clean Mo(110), reaction Ru(tmm)(CO)3 → C7H5O3Ru* + H* (by C-H scission; Ru(tmm)(CO)3 = tricarbonyl(trimethylenemethane)ruthenium), 1.12 nm² periodic slab model by optB88-vdW//r²SCAN+rVV10 (remark: not checked against measurements) → reaction energy (from the separated reactants to the adsorbed products) -5.11 eV
2×1-reconstructed Si(100) with both atoms of each dimer terminated by one Cl apiece, inhibitor layer of aniline (bound by aniline + Cl* → C6H6N* + HCl), 1.18 nm² periodic slab model by rev-vdW-DF2//r²SCAN+rVV10 (remark: r2SCAN+rVV10 missed its lab check on layers' densities and losses; this layer may not form) → saturation coverage (until sites run out or further molecules gain over 0.5 eV less than the first) 3.4 molecules per nm²
β-Si3N4(0001) with 6.0 surface NH2 and 6.0 surface NH species per square nanometre, reaction N-Zr(C5H5)(NMe2)2* + NH3 → N-Zr(C5H5)(NH2)(NMe2)* + HNMe2 (co-reactant's ligand exchange; following N-H* + ZrCp(NMe2)3 → N-Zr(C5H5)(NMe2)2* + HNMe2; the grafted Zr is bonded to one NH of the surface), 1.50 nm² simulation cell by transition-state theory on HSE06-D3(BJ)//r²SCAN+rVV10 (remark: r2SCAN+rVV10 missed its lab check on barriers) → log10 of the rate of crossing the barrier in s⁻¹ (from the gas at 1 Torr, per free site, 100 °C) -3.6, log10 of the rate of crossing the barrier in s⁻¹ (from the gas at 1 Torr, per free site, 200 °C) -2.4, log10 of the rate of crossing the barrier in s⁻¹ (from the gas at 1 Torr, per free site, 300 °C) -1.6, log10 of the rate of crossing the barrier in s⁻¹ (from the gas at 1 Torr, per free site, 400 °C) -1.0, log10 of the rate constant of crossing the barrier in s⁻¹ (from the adsorbed state, 100 °C) 4.6, log10 of the rate constant of crossing the barrier in s⁻¹ (from the adsorbed state, 200 °C) 6.5
monoclinic hafnium oxide in P21/c, point defect B_Hf, charge 0, C1 symmetry, local vibrational mode: the 3rd highest of 3, mostly of atoms other than the defect's B by r2SCAN (remark: its lab check passed, but had no case like this) → isotope shift of the harmonic wavenumber (¹⁰B in place of ¹¹B at the defect's B) 1.1 cm-1
surface reaction SiH4* + F* ⟶ SiH3* + HF* on the W(110) slab by RPBE//rev-vdW-DF2 (remark: not checked against measurements) → reaction energy (each species adsorbed separately) 1.08 eV
slab model of the orthorhombic Pca21 HfO2 (100) surface (free-standing, 6 cation layers), polar axis c, 1×2 cell, bare, doped with 1 La for Hf and 1 interstitial H per 51 Å² cell, dopants in the middle layers by PBEsol on r²SCAN+rVV10 geometries (remark: not checked against measurements; the doped film is only metastable) → solution energy (taking up hexagonal La2O3 and H2O and giving off monoclinic HfO2) 0.559 eV per La, magnitude of the change on doping in the vacuum-level step 0.13 eV
N_O defect in a-In-Zn-O (In/Zn = 5/1), on a host O site, original nearest neighbours Zn (1.97 Å), Zn (2.01 Å), In (2.16 Å) and In (2.18 Å) by HSE06 (remark: a learned potential made the glass; not checked against measurements, and a related check on crystals missed; one site in one model) → reaction energy of filling the O vacancy (negative if favourable) (from ½N2, charge 0 when empty and -1 when filled, Fermi level at the conduction band minimum) 0.38 eV, reaction energy of filling the O vacancy (negative if favourable) (from ½N2, charge +2 when empty and -1 when filled, Fermi level at the conduction band minimum) 1.66 eV
gaseous Rh(CH3NC(CH3)NCH2)(CO)2 by ωB97X-D3(BJ) → dipole moment 3.38 D
reactant-side complex in the vapor-phase HfCl4 + Si(O)(OSiH3)2 reaction producing Hf(OSiCl(OSiH3)2)Cl3, singlet; second reactant: a molecular model of a silanone, which is an Si=O; surface modeled: silica by PBE0-D3(BJ)//ωB97X-D3(BJ) (remark: not checked against measurements) → enthalpy at 298 K relative to the separated reactants -97.2 kJ/mol
gaseous Rh(SiH3), name: (silyl)rhodium by ωB97X-D3(BJ) → Rh-Si distance 2.310 Å
a-InGaZnO (In:Ga:Zn = 1:4:1), O atom (bonded to 3 Ga; 1.85 Å from the defect) at an O vacancy (charge +2; the missing O was bonded to 3 Ga; nearest metals Ga at 2.0 Å, Ga at 2.1 Å, Ga at 2.2 Å, Ga at 2.9 Å and Ga at 3.5 Å) by HSE06 on r²SCAN geometries (remark: such values missed their lab check; a learned potential made the glass; includes a lasting rearrangement of the glass) → quadrupole coupling C_Q of ¹⁷O 5.64 MHz
amorphous SiO2 with 4.1 OH per nm², bis(cyclopentadienyl)cobalt adsorbed on a full inhibitor layer of (dimethylamino)trimethylsilane (bound by SiMe3(NMe2) + H* → SiC3H9* + C2H7N; 2.8 per nm²), less one molecule per cell,, 1.45 nm² cell by HSE06-D3(BJ)//r²SCAN+rVV10 (remark: not checked against measurements; one patch of a glass that a learned potential made; the slab has a lower form) → molecular adsorption energy (negative if bound) -0.77 eV